[MACE-MPA-0 (machine-learned potential)] Sc3Al3PNO6 (No. 8): highest Γ-point phonon frequency of the simulation cell = 626.4 cm-1
[r2SCAN] BaPbO3 (No. 140), at the lattice parameters of BaZrO3: highest Γ-point phonon frequency of the simulation cell = 706.6 cm-1
[r2SCAN] Cs2Rb2Br3I (No. 65): highest Γ-point phonon frequency of the simulation cell = 92.89 cm-1, ΔE_mix vs. Cmmm Rb4Br3I and Cmmm Cs4Br3I = 7.357 meV/atom
[MACE-MPA-0 (machine-learned potential)] Rb3Cu2I5 (No. 71): highest Γ-point phonon frequency of the simulation cell = 156.1 cm-1
[r2SCAN] Ru2CoNi2 (No. 12) (remark: doubtful): highest Γ-point phonon frequency of the simulation cell = 275.4 cm-1, ΔE_mix vs. R-3m Ru2Co3 and R-3m Ru2Ni3 = 2.584 meV/atom
[PET-OMAD-S (machine-learned potential)] chalcopyrite Ga2AsP (No. 122): highest Γ-point phonon frequency of the simulation cell = 358.8 cm-1
[PBEsol] RbLiCdSe2 (I-4m2): highest Γ-point phonon frequency of the simulation cell = 336.5 cm-1
[PBEsol] Sr2WO5 (No. 15), biaxial ε∥ = -2.4%, (001) plane: highest Γ-point phonon frequency of the simulation cell = 861.6 cm-1, E_strain = 8.668 meV/atom, average in-plane stress (σxx + σyy)/2 (tensile > 0) = -4.242 GPa
[r2SCAN] Sc2TaNbO8 (No. 5): highest Γ-point phonon frequency of the simulation cell = 817.3 cm-1, ΔE_mix vs. C2/c ScTaO4 and C2/c ScNbO4 = 0.319 meV/atom
[r²SCAN+D3(BJ)-ATM] Ca2MgCdO4 (No. 65): highest Γ-point phonon frequency of the simulation cell = 542.2 cm-1, ΔE_mix vs. Cmmm Mg3CdO4 and Cmmm Ca3CdO4 = 47.34 meV/atom
[HSE06] Zn6Ta3VO16 (No. 8): highest Γ-point phonon frequency of the simulation cell = 893.5 cm-1, ΔE_mix vs. Cmce Zn3V2O8 and Cmce Zn3Ta2O8 = -0.869 meV/atom
[r²SCAN+D3(BJ)] Sr2TeCl2 (No. 164): highest Γ-point phonon frequency of the simulation cell = 195.6 cm-1